Computed values

compound; system; functional; remark; result
hydroxyl-terminated α-Al₂O₃(0001), 15.3 bridging OH per nm²; "reaction O-AlMe2* + H2O2 → O-AlMe(OMe)* + H2O (oxidant's insertion; following O-H* + AlMe3 → O-AlMe2* + CH4; the grafted Al is bonded to one O and one OH of the surface), surface supercell of 1.37 nm²"; transition-state theory on ωB97M-V//r2SCAN+rVV10; not checked against measurements; "log10 of the rate constant of crossing the barrier in s⁻¹ (from the adsorbed state, 300 °C) 6.2; log10 of the rate constant of crossing the barrier in s⁻¹ (from the adsorbed state, 400 °C) 7.3"
amorphous Si3N4 with 4.3 NH2 and 4.3 NH per nm²; reaction N-H* + Ru(PhEt)(Et-chd) → N-Ru(PhEt)(Et-chd·H)* (Ru(PhEt)(Et-chd) = (1-ethyl-1,4-cyclohexadiene)(ethylbenzene)ruthenium), 1.16 nm² cell; r2SCAN+rVV10; "its edge-sharing tetrahedra may be unusually reactive; one patch of a glass that a learned potential made; the path runs on past a lower product; the slab has a lower form"; "length of the new H-C bond in the product 1.23 Å; length of the new Ru-N bond in the product 2.06 Å"
zinc-blende silicon carbide; Cl_C, lowest-energy structure taken separately for each charge; HSE06 hybrid DFT; not checked against measurements; "relaxation volume (charge +2, Fermi level at the valence band top) 10.5 Å³; relaxation volume (charge +2, Fermi level at the conduction band bottom) 9.7 Å³; slope of the formation energy with tensile biaxial strain in the (001) plane (charge +2, Fermi level at the valence band top) -202 meV/%; slope of the formation energy with tensile strain under uniaxial stress along [110] (charge +2, Fermi level at the valence band top) -107 meV/%"
an antiparallel bilayer of WS2 in AbA BaB stacking; sites lettered from the bottom, anions in capitals; DFT-LDA; not checked against measurements; "valence band maximum relative to the vacuum above -5.513 eV; conduction band minimum relative to the vacuum above -4.194 eV"